DFT results

crystal & system & functional & remark & desorption energy of the gaseous reaction product [eV] \\
\hline
amorphous SiO2 with 4.1 OH per nm² & etch step (*O)2Si(OH)2 + HF(g) + NH3(g) → (*O)SiF(OH)2 + *OH + NH3(g) (HF breaking the Si-O back bond, with NH3 as the proton's relay), at a site where one Si atom starts bonded to O at 1.60, O at 1.63, O at 1.64, O at 1.64 Å, 1.45 nm² cell & ωB97M-V//r2SCAN+rVV10 & not checked against measurements; a better way to the gas may need less; one patch of a glass that a learned potential made; one site of one small amorphous model; the surface is metastable, as it has a lower form & 0.67 \\